[r²SCAN + SOC] CaPdO3 (space group R-3): spin splitting of the valence band = 0.00 meV, k-linear spin-splitting coefficient of the valence band = 0.00 eV Å, spin-orbit-induced spin splitting in the conduction band = 0.00 meV, conduction band spin splitting parameter α_c = 0.00 eV Å
[r²SCAN] Zn2Ga2O5 (space group R3m): Zn 3d electron count per atom (filled states) = 9.9, centroid of the occupied Zn 3d PDOS (E_VBM = 0) = -4.25 eV, Ga 4s electron count per atom (filled states) = 0.5, centroid of the occupied Ga 4s PDOS (E_VBM = 0) = -6.23 eV, Ga 4p electron count per atom (filled states) = 0.7, centroid of the occupied Ga 4p PDOS (E_VBM = 0) = -4.22 eV
[r²SCAN] YbNiAl2 (space group Cmcm): magnitude of the Yb spin magnetic moment with spin-orbit coupling = 0.17 μB
[r²SCAN] Ba2Au2Sn3 (space group Cmcm): density of states at the Fermi level with spin-orbit coupling = 0.36 per eV per atom
[r²SCAN] Zr3PdCu2 (space group P4/mmm): ρλ product along the least favorable axis = 19.7 ×10⁻¹⁶ Ω m²
[r²SCAN+rVV10 shifted to the HSE06 gap] RbPbBr3 (rubidium lead bromide) (space group Pnma): E_onset (direct absorption, α = 1/μm) = 3.79 eV, calculated absorption onset relative to the band gap = 0.19 eV, E_onset (direct absorption, α = 10/μm) = 4.55 eV, direct contribution to the absorption coefficient at 589 nm = 0.00 per μm, theoretical maximum power conversion efficiency of a 0.5 μm thick solar cell from direct absorption = 0.3 %
[r²SCAN] Sr4Mg3Zn2 (space group C2/m): Sr 4d partial density of states at the Fermi level per eV per Sr atom = 0.99, Zn 3d partial density of states at the Fermi level per eV per Zn atom = 0.005
[r²SCAN+rVV10 shifted to the HSE06 gap] C7H6N4 (space group P21/c): zero-frequency electronic refractive index = 1.81, ion-clamped dielectric constant = 3.29, refractive index at a wavelength of 589 nm = 1.87, optical anisotropy Δn in the long-wavelength limit = 0.435, birefringence Δn at 589 nm = 0.491, reciprocal dispersive power = 20
[r²SCAN] Ca2MgPt2Ge3 (space group Cm): Ca 3d partial density of states at the Fermi level per eV per Ca atom = 0.32, Pt 5d partial density of states at the Fermi level per eV per Pt atom = 0.20, Ge 4s partial density of states at the Fermi level per eV per Ge atom = 0.032, Ge 4p partial density of states at the Fermi level per eV per Ge atom = 0.36
[r²SCAN+U] Li2Al2CrSbO8 (space group Cm): mean atoms-in-molecules (AIM) basin volume for Li = 2.8 Å^3, mean atoms-in-molecules (AIM) basin volume for Al = 3.2 Å^3, mean atoms-in-molecules (AIM) basin volume for Cr = 7.5 Å^3, mean atoms-in-molecules (AIM) basin volume for Sb = 9.1 Å^3, mean atoms-in-molecules (AIM) basin volume for O = 13.2 Å^3
[r²SCAN] YRhIn (space group Pnma): Y 4d partial density of states at the Fermi level per eV per Y atom = 0.52, Rh 4d partial density of states at the Fermi level per eV per Rh atom = 0.38, In 5s partial density of states at the Fermi level per eV per In atom = 0.047, In 5p partial density of states at the Fermi level per eV per In atom = 0.44
[r²SCAN+rVV10] Cs2YbInI6 (space group Fm-3m): DOS at E_F = 0.66 per eV per atom